intermetallic Mg₄LaY in #216, In_Mg center, sublattice concentration 1/32 by r2SCAN+SOC => D(E) averaged from about 0.4 eV below to about 0.4 eV above EF 0.920 states/eV per atom
magnesium rhodium cobalt antimonide (Mg₂RhCoSb₂) in #72 by r²SCAN => formation energy per atom -0.41 eV per atom
barium indium telluride (BaIn₂Te₄) in #125 by r2SCAN+D4 => computed max. energy gap near EF 1.268 eV, computed ε(lowest unoccupied) − ε(highest occupied) 1.268 eV
intermetallic Ti₅CrRh₄(110) in #123, 8.4 Å thick film by r²SCAN (remark: doubtful) => D(E) averaged from about 0.2 eV below to about 0.2 eV above EF 0.746 states/eV per atom, electron spin polarization in an energy window around EF -8.92 %, highest spin magnetic moment among all atomic sites 3.359 μB
intermetallic Li₄SrBi₂(11-20) in #166, 9.5 Å thick film by r2SCAN+rVV10 => E_vac − E_CBM 2.84 eV
scandium hafnium telluride (ScHfTe₄) in #10, atomically thin sheet, number of layers: 1 by vdW-DF-cx (remark: doubtful: it includes the strain energy of another functional's geometry) => formation energy per atom -0.81 eV per atom
Y3Sc3In2N8 in P2/m, P substituting for N (next to 1 In, 2 Sc and 3 Y), 1 in 16 by r2SCAN+D3(BJ)-ATM => substitutional energy 2.56 eV
intermetallic Fe₄Co₃PtNi₂ in #99 by SOGGA => D(E) averaged from about 0.2 eV below to about 0.2 eV above EF 0.895 states/eV per atom, electron spin polarization in an energy window around EF -59.95 %, highest spin magnetic moment among all atomic sites 2.759 μB
In₃Ga₃As₄Sb₂ in #6, neutral Va_As center (site 3 of 4), 24-atom simulation cell, with respect to the elemental phases by BEEF-vdW => E_f 1.74 eV
intermetallic TaAuAl(001) in #129, 8.7 Å thick film by r²SCAN => mean NN distance 2.698 Å, geometric slab thickness excluding atomic radii 6.805 Å, closest atom–atom distance 2.678 Å
cesium chromium fluoride (Cs₂CrF₆), (110) surface slab, roughly 13 Å in thickness, outermost F sites occupied by Br by GGA-PBEsol => mean NN distance 2.184 Å, separation of the outermost nuclei along the surface normal 13.60 Å, nearest-neighbour distance from a substitution site to the rest of the slab 2.480 Å
Cu₃S₂Cl₂ in #199 by r²SCAN => computed Eg 0.00 eV
intermetallic Sc₄AgCu₂Ga in #166 by r²SCAN => unit-cell edge length a 4.680 Å, cell length c 23.01 Å
La3In4Ge in I4/mcm, neutral In-on-La antisite (10-fold site), 32-atom cell by r2SCAN+SOC => D(E) averaged from about 0.4 eV below to about 0.4 eV above EF 0.580 states/eV per atom
intermetallic PtCu₃Al₄ in #229 by MS-PBEl (remark: doubtful: it includes the strain energy of another functional's geometry) => formation energy per atom -0.47 eV per atom
intermetallic ZrTaCo₂Ni₂ in #44 by EAM (force field) => speed of sound (shear waves, polycrystal) 2.518 km/s, θD from elastic constants 354.9 K
HfPd3 in R-3m, (0001) surface, 18.3 Å film by GGA-PBEsol => D(E) averaged from about 0.2 eV below to about 0.2 eV above EF 0.142 states/eV per atom
RbKZrCl6 in I-4 by MACE-MPA-0+D3(BJ) (machine-learned potential) => formation energy per atom -2.18 eV per atom
TiNb4 in C2/m, (001) surface, 8.3 Å film by N12 => D(E) averaged from about 0.2 eV below to about 0.2 eV above EF 1.560 states/eV per atom
intermetallic ScAuAgGa in #216 by LDA => D(E) averaged from about 0.2 eV below to about 0.2 eV above EF 0.389 states/eV per atom, Fermi velocity averaged over the Fermi surface 6.476 10⁵ m/s
manganese tantalum sulfide (MnTa₂S₆) in #12, atomically thin sheet, 2 layers thick by HSE06+D3(BJ) => D(E) averaged from about 0.2 eV below to about 0.2 eV above EF 0.125 states/eV per atom, electron spin polarization in an energy window around EF -81.41 %, highest spin magnetic moment among all atomic sites 2.114 μB
barium gold silver silicide (Ba₂Au₄AgSi₃) in #115, neutral Va_Ba center, 30-atom simulation cell, with respect to the elemental phases by r2SCAN+SOC (remark: doubtful: it includes the strain energy of another functional's geometry) => E_f 3.78 eV
intermetallic CoAuCu₄Sn₆ in #12 by r²SCAN => closest atom–atom distance 2.483 Å
YbAs in Fm-3m by r²SCAN (remark: doubtful) => D(E) averaged from about 0.4 eV below to about 0.4 eV above EF 5.059 states/eV per atom